* orthorhombic hafnium zirconate(010) in #59, 7.2 Å thick film: DFT-PBEsol EA 2.49 eV
* tetragonal K1 La1 O6 Ti2(100) in #121, 8.2 Å thick film: r²SCAN+rVV10 EA 3.72 eV
* sphalerite zinc telluride(110), 4.4 Å thick film: WC EA 2.99 eV; vs experiment: ZnTe (F-43m): electron affinity 3.5 eV (approximate value)
* γ-GaSe in R3m, sheet, 3 layers: r²SCAN+D3(BJ) (remark: doubtful) EA 3.88 eV; vs experiment: GaSe (phase not stated): electron affinity 3.35 eV
* Sr2ZrTiO6 in I4/m, (100) surface, 8.4 Å film: DFT-PBEsol EA 3.12 eV
* 1T-SnSSe, 2D sheet, 1L nanosheet: PBE0@PBE (remark: doubtful) EA 4.84 eV
* Hf2S2TeSe, sheet: DFT-HSE06 EA 4.98 eV
* hafnium dioxide, (100) surface slab, thickness ≈ 10 Å: DFT-PBEsol EA 3.09 eV